Simulation summary

bare Mo(110), MoO2Cl2 adsorbed on a full inhibitor layer of pyrrole (bound by pyrrole → C4H4N* + ½ H2; 4.6 per nm²), 1.54 nm² cell by r2SCAN+rVV10 (remark: not checked against measurements; the adsorbed precursor is ionized, so this holds only at about one per cell) => ΔE_ads for the molecularly adsorbed state (negative = stable) -0.81 eV
wurtzite GaN (P63mc), vacancy of Ga next to interstitial H, charge -1, spin 1/2, about C1 symmetry, nucleus: Ga with 4 N at 1.92 to 1.95 Å, 1.94 Å from the atom with the most spin by DD-PBE0 on HSE06 geometries => net unpaired spin inside the atomic Voronoi polyhedron -0.002 electrons
boron nitride (BN) (F-43m, cubic), coherent twin boundary with (111) as the twin plane, a rotation twin, under 3% tensile strain along the plane's normal, counting the work against that constant stress by HSE06 on r2SCAN geometries (remark: not checked against measurements) => fault energy per unit area 48.1 mJ/m²
process YFCl2(g) + e⁻ → YCl2(g) + F⁺(g) + 2e⁻ by ωB97M-V//ωB97X-D3(BJ) (remark: not checked against measurements) => thermochemical onset at 0 K 24.26 eV
gas-phase reaction RuCp(SiH3)(CO)2 → Ru(SiH3)(CO)2 + Cp by a collision-limit estimate on ωB97M-V//PBE0-D3(BJ) (remark: not checked against measurements; unsure, as CCSD(T) disagrees) => log10 of the upper limit to the high-pressure-limit rate constant (s⁻¹) at 200 °C -28.7, log10 of the upper limit to the high-pressure-limit rate constant (s⁻¹) at 300 °C -20.0, log10 of the upper limit to the high-pressure-limit rate constant (s⁻¹) at 400 °C -13.9
SiH4* → SiH3* + H* on Si-terminated TiSi(210) (b < c < a) by RPBE//rev-vdW-DF2 => reaction barrier measured from the adsorbed reactant 0.30 eV, apparent activation energy relative to the gas-phase reactant -0.18 eV
gas-phase negative ion formation via e⁻ + TeOCl2 → TeCl2⁻ + O by ωB97M-V//ωB97X-D3(BJ) (remark: not checked against measurements) => thermochemical onset at 0 K 0.86 eV
cubic Y2O3 (Ia-3), interstitial O, charge 0 by r2SCAN => Bader charge on a single O atom at 0.0 Å from the defect centre -0.73 e, Bader charge on a single O atom at 1.5 Å from the defect centre -0.82 e, mean Bader charge on 2 Y atoms at 2.2 Å from the defect centre 2.20 e, Bader charge on a single Y atom at 2.4 Å from the defect centre 2.21 e, mean Bader charge on 2 O atoms at 2.7 Å from the defect centre -1.44 e, Bader charge on a single O atom at 2.8 Å from the defect centre -1.47 e
amorphous indium-zinc oxide (1:3 In:Zn), Zn atom (bonded to 4 O at 1.90 to 2.10 Å), defect-free, quenched sample 2 by r2SCAN (remark: such values missed their lab check; a learned potential made the glass) => ⁶⁷Zn quadrupole coupling C_Q (eQV_zz/h) -27.3 MHz, quadrupolar asymmetry 0.35
the reaction Hf(NH)* → HfN* + H* on Hf/N-terminated HfN(100) by rev-vdW-DF2 (remark: this method puts whole depositions too far uphill; the program warned about an electronic state) => ΔE_rxn (species adsorbed separately) 0.05 eV
reactant adduct in the vapor-phase ligand-exchange step Si(OCH3)4 + BH3 → SiH(OCH3)3 + BH2OCH3, singlet by ωB97M-V//ωB97X-D3(BJ) (remark: not checked against measurements) => 298 K enthalpy referenced to the isolated reactants -77.3 kJ mol⁻¹
neutral Ne atom interacting with a neutral Lu atom in vacuum, lowest electronic state found, spin-unrestricted by scalar-relativistic CCSD(T) (remark: unlike r2SCAN's) => net number of unpaired spins at a separation of 0.7 Å 3, net number of unpaired spins at a separation of 0.8 Å 3
bare W(110), trimethylaluminium adsorbed on a full inhibitor layer of aniline (bound by aniline → C6H6N* + ½ H2; 2.0 per nm²), 1.48 nm² cell by transition-state theory on rev-vdW-DF2//r2SCAN+rVV10 (remark: not checked against measurements; with estimated vibrations) => molecular desorption activation energy from the local Arrhenius slope at 250 °C 1.19 eV, common logarithm of k_des in s⁻¹ for the molecularly adsorbed species leaving intact at 150 °C 5.1, common logarithm of k_des in s⁻¹ for the molecularly adsorbed species leaving intact at 250 °C 7.8, common logarithm of k_des in s⁻¹ for the molecularly adsorbed species leaving intact at 350 °C 9.6
β′-CuZn by optB88-vdW//rev-vdW-DF2 (remark: not checked against measurements; has imaginary modes) => E_f -0.08 eV atom⁻¹; vs measured: formation enthalpy -24.1 kJ/mol (ordered)
an O vacancy in amorphous In-Ga-Zn oxide (In:Ga:Zn = 3:1:2), mean over samples by r2SCAN + transition-state theory (remark: a learned potential made the glass; not checked against measurements) => log10 of the defect diffusion coefficient in cm²/s at 100 °C, with the Fermi level at the CBM and trapping at charge 0 -20.0, log10 of the defect diffusion coefficient in cm²/s at 200 °C, with the Fermi level at the CBM and trapping at charge 0 -16.0, log10 of the defect diffusion coefficient in cm²/s at 300 °C, with the Fermi level at the CBM and trapping at charge 0 -13.4, log10 of the defect diffusion coefficient in cm²/s at 400 °C, with the Fermi level at the CBM and trapping at charge 0 -11.6
Al(N(CH3)2)Br2 adsorbed on Al-terminated γ-TiAl(110) by rev-vdW-DF2 => shortest Al-Al bond length at the adsorbate/surface interface 2.77 Å, nearest surface Ti distance from adsorbate Al 2.77 Å, nearest surface Al distance from adsorbate Br 2.55 Å, nearest surface Al distance from adsorbate N 2.01 Å, maximum Al-Br bond length within the adsorbate 2.57 Å, internal Al-N bond length of the adsorbate 1.99 Å